GGA-PBEsol gives B2PAs in I-42d (+0.8% [001] uniaxial strain) a calculated energy gap of 1.08 eV.

r²SCAN predicts that AlVIr2 in Fm-3m has a cell volume per atom of 14.0 Å3/atom.

HSE06+D3(BJ) gives ordered InAl0.5Ga0.5Se3 in R3m (under uniaxial strain of +1.5% in the [11-20] direction, other dimensions fixed) a calculated energy gap of 1.34 eV.

r²SCAN predicts that NiCu10Al3 in P3m1 has an E_form of -0.03 eV atom⁻¹.

GGA-PBEsol gives ordered GaSi0.5Ge0.5O3 in P31m a calculated energy gap of 2.93 eV.

LDA predicts that COS in R3m has a calculated energy gap of 4.22 eV.

LDA predicts that Pt3SnZrSe10 in P3m1 (remark: doubtful: it includes the strain energy of another functional's geometry) has an E_form of -0.55 eV atom⁻¹.

r2SCAN+rVV10 predicts that W3Sn in Pm-3n has an E_form of 0.36 eV atom⁻¹.

HSEsol gives W an electronic density of states near the Fermi level (within about 0.2 eV) of 0.291 states/eV per atom and an average electron speed at the Fermi level of 10.16 10⁵ m/s.

PET-OMat-S (machine-learned potential) gives In2B2PSb3 in P-4m2 (remark: without LO-TO splitting) a maximum zone-center phonon frequency (no LO-TO splitting) of 502 cm^-1.

GGA-PBEsol gives Al3RuCo4 in P4mm an E_form of -0.23 eV atom⁻¹.

r²SCAN predicts that NbMo3CN3 in P3m1 (+0.8% biaxial strain in the (0001) plane) has a lattice strain Δd/d0 of the (0001) planes of -0.457 %.